Calculated properties

- La3Al2Ge4 in C2/m: r2SCAN hyperbolic spectral bandwidth Δ(ħω) 0.00 eV, average interband ε₂ between 800 and 2500 nm 43
- Ba2Au7Al12 in P-6: r2SCAN hyperbolic spectral bandwidth Δ(ħω) 0.00 eV, average interband ε₂ between 800 and 2500 nm 55